Calculated properties

Q: What does BLYP give for Nb₂VW₉ (#71) (remark: doubtful: it includes the strain energy of another functional's geometry)?
A: The ΔE_mix vs. Fm3̄m VW₃ and Fm3̄m NbW₃ is 7.903 meV/atom.